First-principles data

Formula, Symmetry, Method, Calculated smallest valence-to-conduction band separation at the same k-point [eV], Calculated band gap including spin-orbit coupling [eV]
ordered CdTe₀.₂₅Se₀.₇₅, Pmm2, hybrid DFT (HSE06), 1.28, 1.14